| Compound | Symmetry | Functional | L* value | CIELAB a* | b* value | C* value in CIELAB color space |
|---|---|---|---|---|---|---|
| NbVPd2 | P4/mmm | r2SCAN | 81 | 2 | 5 | 5 |
| LaPdAu | P-62m | r2SCAN | 71 | 6 | 2 | 6 |